bixbyite In2O3 [Ia-3], Ni_{In}, on the In site with 6 O neighbours at a mean 2.18 Å, net spin 1 μB at charge 0 and 2 μB at charge -1 / DD-r2SCAN (remark: such barriers missed their lab check, and real ones can be far lower) / classical capture barrier from the configuration-coordinate curves (electron capture at charge 0): 0.10 eV / Marcus capture barrier (electron capture at charge 0): 0.19 eV
monoclinic HfO2 [P21/c], interstitial Co, net spin 0 μB at charge -1 and 1 μB at charge -2 / r2SCAN (remark: a lower electronic state was found; one charge is never the lowest (negative U); the carrier changes its orbital on the way; one vibration describes it poorly; one charge would lose its carrier to a band; from an extrapolated curve; such barriers missed their lab check, and real ones can be far lower) / classical capture barrier from the configuration-coordinate curves (electron capture at charge -1): 0.91 eV / Marcus capture barrier (electron capture at charge -1): 0.86 eV
4H-SiC, Os_{Si}, on the quasi-cubic site of Si, net spin 1 μB at charge +1 and 0 μB at charge 0, in a metastable form at charge 0 / HISS (remark: from an extrapolated curve; such barriers missed their lab check, and real ones can be far lower) / classical capture barrier from the configuration-coordinate curves (hole capture at charge 0): 1.07 eV
monoclinic Ga2O3, H_{i}-V_{O} associate, on the O site with 4 Ga neighbours at a mean 2.01 Å, net spin 0 μB at charge +3 and 1 μB at charge +2, in a metastable form at charge +2 / HSE06 (remark: one charge is never the lowest (negative U); the pair isn't bound at some charges; from an extrapolated curve; such barriers missed their lab check, and real ones can be far lower) / classical capture barrier from the configuration-coordinate curves (electron capture at charge +3): 0.03 eV / Marcus capture barrier (electron capture at charge +3): 0.04 eV
diamond cubic Si [Fd-3m], C_{i}-Ga_{Si} associate, net spin 0 μB at charge +1 and 1 μB at charge 0, in a metastable form at charge +1 / HSE06 (remark: one charge would lose its carrier to a band; such barriers missed their lab check, and real ones can be far lower) / classical capture barrier from the configuration-coordinate curves (hole capture at charge 0): 0.07 eV / Marcus capture barrier (hole capture at charge 0): 0.07 eV
alpha-GaN, Sb_{Ga}, net spin 0 μB at charge +2 and 1 μB at charge +1 / HISS (remark: such barriers missed their lab check, and real ones can be far lower) / classical capture barrier from the configuration-coordinate curves (hole capture at charge +1): 1.15 eV
β-Si3N4, Os_{Si}, net spin 1 μB at charge -1 and 0 μB at charge -2, in a metastable form at charge -1 / DD-r2SCAN (remark: one charge is never the lowest (negative U); the spin is unsure; from an extrapolated curve; such barriers missed their lab check, and real ones can be far lower) / classical capture barrier from the configuration-coordinate curves (hole capture at charge -2): 1.22 eV
alpha-quartz SiO2, Ir_{i}, net spin 0 μB at charge +3 and 1 μB at charge +2, in a metastable form at charge +2 / HISS (remark: a lower electronic state was found; an unsure charge correction; such barriers missed their lab check, and real ones can be far lower) / classical capture barrier from the configuration-coordinate curves (hole capture at charge +2): 0.12 eV / Marcus capture barrier (hole capture at charge +2): 0.11 eV
alpha-Al2O3 [R-3c], Ga on Al's site, net spin 0 μB at charge 0 and 1 μB at charge -1 / HISS (remark: one charge is never the lowest (negative U); from an extrapolated curve; such barriers missed their lab check, and real ones can be far lower) / classical capture barrier from the configuration-coordinate curves (electron capture at charge 0): 0.22 eV / Marcus capture barrier (electron capture at charge 0): 0.22 eV
zinc-blende InP [F-43m], H_{i}, net spin 1 μB at charge 0 and 0 μB at charge -1, in a metastable form at charge 0 / HSE06 (remark: one charge is never the lowest (negative U); from an extrapolated curve; such barriers missed their lab check, and real ones can be far lower) / classical capture barrier from the configuration-coordinate curves (hole capture at charge -1): 0.01 eV
wurtzite ZnO [P6_3mc], Mn_{Zn}, net spin 4 μB at charge +1 and 5 μB at charge 0 / r2SCAN (remark: such barriers missed their lab check, and real ones can be far lower) / classical capture barrier from the configuration-coordinate curves (electron capture at charge +1): 0.01 eV
ZnGaInO4 [P2/m], V_{Zn}, with its cations ordered, net spin 1 μB at charge +1 and 0 μB at charge 0 / DD-r2SCAN (remark: one charge is never the lowest (negative U); from an extrapolated curve; such barriers missed their lab check, and real ones can be far lower) / classical capture barrier from the configuration-coordinate curves (hole capture at charge 0): 0.05 eV
diamond-cubic Ge, Cr_{Ge}, net spin 3 μB at charge -1 and 4 μB at charge -2 / HSE06 (remark: the carrier changes its orbital on the way; this level is far from its measurements; such barriers missed their lab check, and real ones can be far lower) / classical capture barrier from the configuration-coordinate curves (electron capture at charge -1): 0.01 eV / Marcus capture barrier (electron capture at charge -1): 0.01 eV / Marcus capture barrier (hole capture at charge -2): 1.03 eV
m-ZrO2, Ge_{Zr}, net spin 1 μB at charge +1 and 0 μB at charge 0 / r2SCAN (remark: the host also self-traps holes; from an extrapolated curve; such barriers missed their lab check, and real ones can be far lower) / classical capture barrier from the configuration-coordinate curves (hole capture at charge 0): 0.15 eV / Marcus capture barrier (hole capture at charge 0): 0.17 eV
wurtzite AlN [P6_3mc], N_{Al}, net spin 1 μB at charge -1 and 2 μB at charge -2 / DD-r2SCAN (remark: one vibration describes it poorly; such barriers missed their lab check, and real ones can be far lower) / classical capture barrier from the configuration-coordinate curves (electron capture at charge -1): 0.17 eV